SiTe in R3m was studied in DFT (r2SCAN), where its bulk modulus B_0 equals 38 GPa.
Within DFT (r2SCAN), RuGaO4 in Cmmm is found to have a bulk modulus B_0 of 198 GPa.
LiSb2 in Fm-3m was studied in r²SCAN+rVV10, where its bulk modulus B_0 equals 50 GPa.
Sn4Pd2Rh in R-3m was studied in DFT (r2SCAN), where its bulk modulus B_0 equals 110 GPa.
YNi2CuBe2 in Cmmm was studied in DFT-PBEsol, where its bulk modulus B_0 equals 138 GPa.
Within DFT (r2SCAN), WTa8 in I4/mmm is found to have a bulk modulus B_0 of 213 GPa.
Within DFT (r2SCAN), FeMnMo2B3 in Cmcm is found to have a bulk modulus B_0 of 254 GPa.
WTa2Si6 in I4/mmm was studied in r²SCAN+rVV10, where its bulk modulus B_0 equals 209 GPa.
Within DFT (r2SCAN), SnCsAs in P6_3mc is found to have a bulk modulus B_0 of 27 GPa.
Within DFT (r2SCAN), BeSc3B5 in P-62m is found to have a bulk modulus B_0 of 171 GPa.
PbCdSiS4 in Pnma was studied in r²SCAN+rVV10, where its bulk modulus B_0 equals 37 GPa.
SnPrNaSe3 in Imm2 was studied in r²SCAN+rVV10, where its bulk modulus B_0 equals 43 GPa.
Sr5Ca4MgTe10 in P2/m was studied in DFT (r2SCAN), where its bulk modulus B_0 equals 36 GPa.
Zn2GeS2 in Imm2 was studied in DFT (r2SCAN), where its bulk modulus B_0 equals 75 GPa.
Within DFT (r2SCAN), Ni2MnS3 in R-3c is found to have a bulk modulus B_0 of 98 GPa.
Within DFT (r2SCAN), L11 AgPt in R-3m is found to have a bulk modulus B_0 of 181 GPa.